Computed values

compound & space group & functional & volume per atom [Å^3/atom] \\
\hline
monoclinic Pb2Se6Te & C2/m & MACE-MPA-0 (machine-learned potential) & 29.0 \\
orthorhombic IrYZn & Cmcm & DFT (r2SCAN) & 18.8 \\